NaLiWO4 [I212121] was studied in r2SCAN meta-GGA, where its ρ equals 5.05 g/cm^3, its energy relative to competing phases equals 24 meV per atom and its cohesive energy per atom equals 5.50 eV/atom.
Lu2Co15Cu2 [C2/m] was studied in r2SCAN meta-GGA, where its ρ equals 9.56 g/cm^3, its energy relative to competing phases equals 43 meV per atom, its cohesive energy per atom equals 4.65 eV/atom and its Fermi-level density of states equals 0.70 per eV per atom.
Zn3As2 [P-4m2] (spin-restricted) was studied in HSE06 hybrid DFT, where its ρ equals 5.63 g/cm^3. In the lab, Zn3As2 (phase not stated) shows a density of 5.528 g/cm³ (298 K).
Gd2S3 [I-42d] was studied in r2SCAN+rVV10, where its ρ equals 6.22 g/cm^3, its energy relative to competing phases equals 26 meV per atom and its cohesive energy per atom equals 5.93 eV/atom. When Gd2S3 (phase not stated) is measured, the density is 6.15 g/cm³.
BaGaSiH [P63mc] was studied in r2SCAN meta-GGA, where its ρ equals 4.72 g/cm^3 and its cohesive energy per atom equals 3.46 eV/atom.
Within r2SCAN+rVV10, beta-SnSe is found to have a ρ of 6.21 g/cm^3, an energy relative to competing phases of 20 meV per atom and a cohesive energy per atom of 3.54 eV/atom. When SnSe (Pnma) is measured, the cohesive energy is 619 kJ/mol (heats of formation). When SnSe (orthorhombic, Pnma) is measured, the density is 6.18 g/cm³.
PbSb2O6-type SrSb2O6 was studied in DFT (PBE), where its ρ equals 5.23 g/cm^3, its energy relative to competing phases equals -131 meV per atom and its cohesive energy per atom equals 4.72 eV/atom.
Within r2SCAN+rVV10, CaTiN2 [I-42d] is found to have a ρ of 3.41 g/cm^3, an energy relative to competing phases of 89 meV per atom and a cohesive energy per atom of 5.79 eV/atom.